compound, space group, system, lab value, theory, remark, result
ordered Ge1.5Sn0.5SiN4, P1, -, -, PET-MAD-S 1.6 (machine-learned potential), -, isotropic shear modulus μ (Hill approximation) 105.3 GPa; modulus of elasticity (Hill average) 271.8 GPa; highest phonon frequency at q = 0 for the cell used in the calculation 937.1 cm^-1; mixing energy relative to Ge3Si3N8 and Ge3Sn3N8 in the C2 structure 53.88 meV per atom; VRH Poisson's ratio 0.290; Vickers hardness (empirical model) 15.90 GPa
Ru3Rh, Imm2, -, -, DFT (PBE), -, calculated E_gap 0.00 eV
ordered Cd0.5Zn0.5O, P3m1, "nitrogen-on-oxygen substitution (N(O)) (next to 3 Cd and 1 Zn), with 25% nitrogen and -2.4% equibiaxial strain parallel to (0001) in the ordered crystal's frame", -, DFT (PBEsol), -, cell length a 3.292 angstrom; c 5.798 angstrom; avg. dopant–NN distance (4 neighbors) 2.104 angstrom; volumetric strain based on volume per atom 0.691 %
ordered In0.5Al0.5Sb(11-20) slab, R3m, slab thickness = 6.8 Å, -, DFT-LDA, -, EA 4.65 eV
Cd4Zn2SeSTe4, C2, -, -, Stillinger-Weber (force field), -, volume 29.4 Å³/atom
Sc3Cu2Ru, P-3m1, -, -, DFT (PBE), -, bulk modulus B_0 105 GPa
WGe2SiO8, Immm, "neutral antisite silicon on the germanium sublattice (Si(Ge)), 24-site supercell", -, DFT (PBE), -, DOS near E_F (about ±0.4 eV) 0.231 states/eV per atom
GeSiN2O, P1, "neutral nitrogen vacancy (V(N)) (next to 2 Ge and 1 Si), 30-site supercell", -, DFT (PBEsol), doubtful: it relaxed to a cell whose proportions differ from the given one's by over 8%, total spin magnetic moment of the cell 1 μ_B; maximum spin magnetic moment on a single atom 0.272 μ_B
As2Se3, C2/m, "sheet, 2 layers", "bulk As2Se3 (phase not stated): smallest direct gap = 2.2 eV (single crystal, optical absorption and photoconduction)", HSE06@PBE, -, calculated smallest valence-to-conduction band gap at the same k-point 1.242 eV
MgAuF3, Pm-3m, -, -, DFT (PBEsol), -, volume 12.1 Å³/atom
Sr4MoRuO8, Cmmm, -, -, DFT (PBE), -, theoretical density 5.693 g cm⁻³; mean NN distance 2.125 angstrom; cell length a 5.526 angstrom; unit-cell parameter b 12.91 angstrom; c 5.524 angstrom; average distance between Ru and its 6 nearest neighbours 2.042 angstrom
GeBi2Te4, R3m, "sheet, 1 layer", -, rev-vdW-DF2, doubtful, ionization potential 5.42 eV